| Formula | Symmetry | Case | Functional | Remark | Result |
|---|---|---|---|---|---|
| bare Co(0001) | - | C atom (in C2H5; bonded to 3 H and C, and to Co of the surface) of reacted EtI (split into C2H5 (on Co) and I (on Co)), coverage 1.19 per nm² | RPBE ΔSCF on r2SCAN+rVV10 geometries | not checked against measurements; other products may be lower | core-level C 1s binding-energy shift (relative to C bonded to 3 H and C in gaseous EtI, after adding the adsorbate-free surface's work function) -1.53 eV |
| silicon (111) surface with one CH3 bonded to every outermost atom | - | surface Si atom (bonded to 3 Si, and to O of the adsorbate; 2.0 Å below the adsorbate-free surface's top heavy atom) beside reacted CO2 (turned into C2H3O2 (with CH3 from the slab, on Si)), surface concentration Γ = 0.87 nm⁻² | r2SCAN on r2SCAN+rVV10 geometries | other products may be lower | Bader charge of Si (ground state) 0.45 e; Bader charge of Si (with the core hole, counting its charge) -0.43 e |
| Ru(0001)-(2×2) with 0.25 ML of O in hcp sites | - | O atom (bonded to H and C; donating an H bond to O) of intact adsorbed acetic acid, surface concentration Γ = 0.99 nm⁻² | r2SCAN ΔSCF on r2SCAN+rVV10 geometries | - | core-level O 1s binding energy (from the Fermi level, calibrated to one measured line) 533.29 eV |
| SiC | #216 | boron on a carbon site at an antiphase domain boundary lying on (110), after in-plane rigid-body translation from the ideal configuration, in the -1 charge state | HSE06 on r2SCAN geometries | not checked against measurements; the reference site may not be converged | segregation energy (on the site nearest the fault plane, negative if bound) -1.110 eV |
| the Σ27 (552)[1-10] symmetric tilt grain boundary in CsCl-type NiAl | - | - | LAK + Landauer transport | the same calculation in r2SCAN missed its lab check on pure metals' clean boundaries | specific resistance 1.07 fΩ m²; mean electron reflection probability 53.0 %; Landauer conductance per area 0.4942 ×10¹⁵ S/m² |
| bare (110)-oriented tungsten surface | - | Si atom (in SiH2; bonded to 2 H, and to 3 W of the surface) of the adsorbed product of the step SiH4 → SiH3* + H*, surface concentration Γ = 0.88 nm⁻² | PBEsol ΔSCF on r2SCAN+rVV10 geometries | its lab check passed, but had no case like this; the product may have lower forms | core-level Si 2p3/2 binding energy (from the Fermi level, calibrated to one measured line) 99.76 eV |
| bare TiN(100) | - | reaction Ru(PhEt)(Et-chd) → Ru(PhEt)* + Et-chd* (Ru(PhEt)(Et-chd) = (1-ethyl-1,4-cyclohexadiene)(ethylbenzene)ruthenium) at a full inhibitor layer of acetic acid (bound by AcOH → C2H3O2* + ½ H2; 5.6 per nm²), 1.78 nm² cell, gas at 10 Pa | transition-state theory on optB88-vdW//r2SCAN+rVV10 | not checked against measurements; a structure isn't fully relaxed; from a constrained structure, not a true saddle; its electronic state is in doubt; the final products' energy is unknown; with estimated vibrations | log10 of the net rate per site in s⁻¹, ignoring competing reactions (150 °C) -50.0; log10 of the net rate per site in s⁻¹, ignoring competing reactions (250 °C) -40.7; log10 of the net rate per site in s⁻¹, ignoring competing reactions (350 °C) -34.4 |
| gas-phase ion-pair formation e⁻ + PH2(NEtMe) → PH(NEtMe)⁺ + H⁻ + e⁻ | - | - | CCSD(T)//ωB97X-D3(BJ) | not checked against measurements | thermochemical threshold energy at 0 K 8.93 eV |
| reaction Ir(Me-amd)(CO)2* → Ir(CO)2* + Me-amd* on Ir(111) | - | Me-amd: N,N'-dimethylacetamidinate | rev-vdW-DF2 | DFT didn't follow the whole path | Ir-N distance in the transition state (breaking bond) 2.21 Å; magnitude of the transition state's imaginary frequency (rigid slab) 17 cm-1; net Bader charge on the adsorbate in the transition state -0.17 e; zero-point correction to the forward barrier 0.03 eV |
| a-InGaZnO (In:Ga:Zn = 3:1:2) | - | In atom (bonded to 6 O; 2.68 Å from the defect) at interstitial H (charge +1; as a hydroxyl; nearest metals Zn at 2.3 Å, Zn at 2.5 Å, Zn at 2.5 Å, In at 2.6 Å and In at 2.7 Å) | DFT-r2SCAN | such values missed their lab check, which had only other elements; a learned potential made the glass | quadrupole coupling C_Q of ¹¹⁵In -106 MHz; field-gradient asymmetry η 0.19 |
| RuSi | #221 | fluorine trapped by the silicon vacancy | r2SCAN+rVV10 on rescaled r2SCAN geometries | not checked against measurements | log10 of the vacancies per host atom needed to trap half of the F (100 °C) -39.6; log10 of the vacancies per host atom needed to trap half of the F (400 °C) -22.1; log10 of the vacancies per host atom needed to trap half of the F (800 °C) -14.0 |
| exchange reaction WOCl4(g) + Al(C2H5)3(g) → WO(C2H5)Cl3(g) + Al(C2H5)2Cl(g) | - | - | ωB97M-V//ωB97X-D3(BJ) | not checked against measurements | activation enthalpy at 298 K (from separated reactants, singlet path) -26.2 kJ/mol |
| bare AlN(10-10) surface | - | C atom (in C2H6Al; bonded to 3 H and Al) of reacted AlMe3 (split into C2H6Al (on Al and N) and CH3 (on Al)), surface concentration Γ = 1.08 nm⁻² | r2SCAN on r2SCAN+rVV10 geometries | other products may be lower | Bader charge of C (ground state) -0.70 e; Bader charge of C (with the core hole, counting its charge) -1.37 e; adsorbate's gain of Bader electrons with the core hole (which overstates the charge transfer) 0.14 |
| the aqueous cleavage of the Si-Ge bond of Si(GeH3)(OH)2-GeH3 (a cluster model of SiGe) by NH2O⁻ | - | 3 further explicit waters, etchant at 1 mol/L, associative path | ωB97M-V/SMD//B3LYP-D4 | this method missed its lab check | Gibbs energy of the reactant complex relative to the separated reactants (25 °C) -27.2 kJ/mol; Gibbs energy of the first transition state relative to the separated reactants (Si-O forms and H transfer, 25 °C) 10.8 kJ/mol; Gibbs energy of the first intermediate relative to the separated reactants (adduct, 25 °C) -17.6 kJ/mol; Gibbs energy of the second transition state relative to the separated reactants (Si-Ge breaks, 25 °C) -11.6 kJ/mol; Gibbs energy of the second intermediate relative to the separated reactants (with the bond broken and a new group on the center, 25 °C) -41.4 kJ/mol; Gibbs energy of the third transition state relative to the separated reactants (H transfer, 25 °C) -27.6 kJ/mol |
| pristine rutile TiO2(110) after adsorption of 1.7 HF/nm² | - | 1.15 nm² slab cell | r2SCAN+rVV10 | a rebuilt layer, which a real surface needn't reach; from a provisional projection; sensitive to the slab's thickness | mean H-O ICOHP (added H bonded to 1 O) -9.16 eV; mean H-O bond order ICOBI (added H bonded to 1 O) 0.75 |
| Langmuir–Hinshelwood step MoO2I2* + Si(CH3)3* → MoO2I* + SiI(CH3)3* on Mo(110) | - | - | harmonic transition-state theory on r2SCAN+rVV10//rev-vdW-DF2 | the same calculation in rev-vdW-DF2 missed its lab check on barriers | log10 of the forward rate constant in s⁻¹ (200 °C, per site at unit coverages) -14.2; log10 of the forward rate constant in s⁻¹ (300 °C, per site at unit coverages) -9.2; log10 of the forward rate constant in s⁻¹ (400 °C, per site at unit coverages) -5.6 |